| Formula | System | Theory | Remark | Result |
|---|---|---|---|---|
| shorted metal-ferroelectric-metal structure of Pca2_1 HfO<sub>2</sub>(001) with Ti-terminated TiN(111) as top and bottom electrodes | 8 cation planes thick, rock-salt TiN strained to fit the film, abrupt single-domain model, polarization counted from cubic fluorite, with 1/2 O removed and 1/2 N added for each outermost cation at its top interface, polarized toward the top interface, at the interface that the polarization points toward | r2SCAN+rVV10 | not checked against measurements; the film reconstructed here | maximum height of the film's O atoms above its outermost cation plane 1.47 Å |
| single Pb_ad on Si(111) with all top-layer Si atoms singly F-terminated | - | GGA-PBEsol | the same calculation in r2SCAN+rVV10 missed its lab check on barriers; the adatom is metastable, as it's lower once it enters or rearranges the surface; it may sink or react before it hops; an idealized termination | adatom migration barrier for hopping in the most favourable direction 0.154 eV |
| SiO<sub>2</sub> glass of ordinary density modelled by the bond-switching method | reaction Si-O + HCl → Si-Cl + H-O of one molecule with one Si-O bond, one site chosen for a low-lying TS, d(Si–O) = 1.62 Å, ∠Si–O–Si = 122°, 4 O on the attacked Si, 2 Si on the leaving O | r2SCAN+rVV10 | the glass is a bond-switching model; the attacked bond doesn't fully break | theoretical E<sub>g</sub>(Γ) at the transition state 5.48 eV; theoretical E<sub>g</sub> (supercell, Γ, product state) 5.42 eV |
| the reaction ZnI* → Zn* + I* on Cu(111) | - | optB88-vdW//rev-vdW-DF2 | the same calculation in rev-vdW-DF2 missed its lab check; an adsorbate has partly split; no saddle was found on the path | E<sub>max</sub>(proposed path) − E(adsorbed reactant) 0.00 eV |
| H<sub>3</sub>O⁺-mediated Si–O bond hydrolysis in SiF<sub>3</sub>–OSiH<sub>3</sub> (SiO<sub>2</sub> cluster model) in aqueous solution | 2 additional explicit water molecules, 1 M etchant, associative mechanism | ωB97M-V/SMD//B3LYP-D4 | this method missed its lab check; the vibrations don't confirm a saddle; probably too high, as the hydronium must stay beside the bond | electronic energy ΔE of the first TS (formation of the silicon-oxygen bond) with the isolated reactants as zero -0.9 kJ mol⁻¹ |
| amorphous In-Ga-Zn oxide (In:Ga:Zn = 3:1:1) | In atom (bonded to 5 O at 2.09 to 2.29 Å), defect-free, quenched sample 6 | HSE06 on r2SCAN geometries | such values missed their lab check, which had only other elements; a learned potential made the glass | ¹¹⁵In NQCC (C_Q) 294 MHz |
| Ga<sub>2</sub>S<sub>2</sub>Se monolayer, α-In<sub>2</sub>Se<sub>3</sub> structure, sulfur-gallium-sulfur-gallium-selenium from the bottom | reversed form, fourfold metal above, in the cell of the polar form with fourfold metal below | GGA-PBEsol | not checked against measurements | valence band edge referenced to the upper vacuum level -5.251 eV; E<sub>C</sub> − E<sub>vac</sub>,top -3.372 eV |
| P21/c ZrO<sub>2</sub> co-doped with 3.12% Al on the cation sublattice and 1.56% H on the anion sublattice | stress-free, Zr<sub>31</sub>AlO<sub>63</sub>H SQS supercell, one configuration | r2SCAN+rVV10 | not checked against measurements | shortest edge length of the pseudo-cubic unit cell 5.131 Å; median of the three pseudocubic lattice parameters 5.207 Å; longest pseudocubic lattice constant 5.310 Å |
| theta-aluminum(III) oxide | Mg dopant on an Al site neighboring a Si dopant on an Al site, charge 0, C1 symmetry, local vibrational mode: the only one, mainly a stretch of O-Si | r²SCAN | its lab check passed, but had no case like this; may lie within the host's longitudinal optical band | Δω<sub>harm</sub> (²⁸Si→³⁰Si at defect Si) -11.3 cm⁻¹; ¹⁶O → ¹⁸O isotope shift of the harmonic frequency for an O atom 1.61 Å from the defect Si atom -25.5 cm⁻¹ |
| aqueous cleavage of the Ti-N bond of Ti(OH)3-NHTi(OH)3 (a cluster model of the oxidised surface of a nitride of Ti) by NH2OH (by its O) | 3 extra explicit H2O, [etchant] = 1 M, incoming ligand coordinates to the metal first | r2SCAN-D4/SMD//B3LYP-D4 | this method missed its lab check; no saddle was found, so a constrained structure stands in for it; includes the metal's uptake of water; the metal may hold too few waters; forms with a further bridge, which can be much lower, were left out | Gibbs energy at 25 °C of the second transition state, where the titanium–nitrogen bond breaks, referenced to infinitely separated reactants -27.8 kJ mol⁻¹ |
| Ru(CH3)Cp(CO)2 adsorbed on Ru(0001) precovered with 10.1 H per nm² | lateral cell area: 1.59 nm² | RPBE//rev-vdW-DF2 | the same calculation in rev-vdW-DF2 missed its lab check on clean surfaces; the search may have missed a lower arrangement of the layer | binding energy to the surface (negative if bound) -0.05 eV |
| clean Ir(111) | band of the Ir-H stretch of IrH bonded to 9 Ir and Si (one mode per cell) at the reacting site after the step SiH3* → SiH2* + H* (earlier: SiH4 dissociates at its bond to H), A<sub>cell</sub> = 1.0 nm² | r2SCAN+rVV10 | not checked against measurements; one H had left the Si atom beforehand, which the equation doesn't show; the product may have lower forms | I<sub>IR</sub> per cell (E ⊥ surface) 0.8 km/mol |